Rb$_{2}$LiU$_{2}$S$_{6}$ (No. 12) was studied in HSE06, where its calculated minimum direct band gap equals 0.57 eV.

Within r²SCAN, Sc$_{6}$GeTe$_{2}$ (No. 62) is found to have a tellurium 5s occupation number per atom of 1.7, an occupied Te 5s band centre relative to E$_{F}$ of -12.60 eV, a tellurium 5p occupation number per atom of 4.6 and an occupied Te 5p band centre relative to E$_{F}$ of -4.33 eV.